DFT results

At the HSE06 on r²SCAN geometries level, an In atom (bonded to 5 O at 2.05 to 2.39 Å) in amorphous InGaZnO₄ quenched at 270 K/ps (defect-free, quenched sample 2) (remark: such values missed their lab check, which had only other elements; a learned potential made the glass) shows a ¹¹⁵In NQCC (C_Q) of -270 MHz.